Simulation summary

With r2SCAN+SOC, we obtain for a (010)-oriented film of MgAl5 (about 7 Å thick ({110} on the underlying cubic axes), with In for the outermost Al) a work function Φ of 3.8 eV.
Calculations on a silicon dopant on a phosphorus site (site 1 of 2) in Al5P2As2Sb (space group Imm2) (1 in 6) with DFT-LDA (remark: doubtful) yield a total magnetization of the cell of 0.437 μ_B and a highest spin magnetic moment among all atomic sites of 0.099 μ_B.